Computed values

Q: What does r²SCAN give for CaSn6Os2F6 in Fm-3m?
A: The formation energy is -1.7 eV per atom.

Q: What does r2SCAN+D4 give for Nb2Zr in P-3m1, No. 164?
A: The formation energy is 0.1 eV per atom.

Task: estimate the r²SCAN result for V2LaSr2O7 in I4/mmm, No. 139.
Answer: formation energy -3.2 eV per atom

Task: estimate the r²SCAN result for Co4SiP3 in Pm, No. 6.
Answer: formation energy -0.5 eV per atom

Task: estimate the r²SCAN result for PbGeO4 in I4_1/a, No. 88.
Answer: formation energy -1.3 eV per atom

Q: What does r2SCAN+rVV10 give for GeSbTe in P-3m1, No. 164?
A: The formation energy is 0.0 eV per atom.

Task: estimate the r²SCAN result for ZrBaN2 in P4/nmm, No. 129.
Answer: formation energy -1.5 eV per atom

Q: What does LDA give for Sc4NiN3 in P4mm, No. 99?
A: The formation energy is -1.8 eV per atom.

Task: estimate the r2SCAN+rVV10 result for GaTlO2 in Ima2, No. 46.
Answer: formation energy -1.6 eV per atom

Q: What does r2SCAN+U give for MoPb2O4 in P-42_1c, No. 114?
A: The formation energy is -1.6 eV per atom.

Task: estimate the HSE06 result for V2Na5KO2S6 in P2_1/m, No. 11.
Answer: formation energy -1.5 eV per atom

Task: estimate the r²SCAN result for ordered Mg0.5Zn0.5Cl2 in P2_1/c, No. 14.
Answer: formation energy -1.7 eV per atom